HSE06 hybrid DFT gives MgGaB4 (magnesium gallium boride) (space group No. 191) a theoretical band gap of 0.0 eV.

evGW0@r²SCAN predicts that LiSc2OsO6 (space group P21/c) (+1.5% biaxial strain in the (001) plane) has a theoretical band gap of 2.2 eV.

evGW0@r²SCAN predicts that C17H10FN3O2 (space group No. 2) (at 4.5 GPa) has a theoretical band gap of 3.9 eV.

HLE17 gives CSe2 (space group Cmce) (at 1.5 GPa) a theoretical band gap of 1.8 eV.